When BaMnOsO6 (space group P312) is calculated with r2SCAN, the magnetic moment is 0.42 μB per atom.